Calculated properties

When cubic Bi₃Ti₃O₁₁ (space group Pn-3) is calculated with r2SCAN meta-GGA, the mass density is 7.86 g/cm³, the E_compound − E_competing phases is 49 meV/atom, the cohesive energy is 5.38 eV atom⁻¹ and the N(EF) is 0.30 per eV per atom. We ran HSE06 hybrid DFT on monoclinic Se₅S (space group C2) and found that its calculated smallest direct band-gap energy Eg,dir is 2.33 eV.